Computed values

DFT (r2SCAN) run on trigonal PtAlNbO6 (P312) finished: mean atomic volume = 10.2 Å³ per atom
DFT (r2SCAN) run on hexagonal HfSe (P-6m2) finished: mean atomic volume = 19.3 Å³ per atom